Task: estimate the r²SCAN+rVV10 result for the ligand transfer O* + COCl2 → O-COCl* + Cl*, which hands Cl to a top Sn atom (originally bonded to 5 O) on clean (110) facet of rutile-structured SnO2 (1.29 nm² surface cell) (remark: sensitive to the slab's thickness).
Answer: product-state length of the new Cl-Sn bond 2.35 Å and product-state length of the new C-O bond 1.30 Å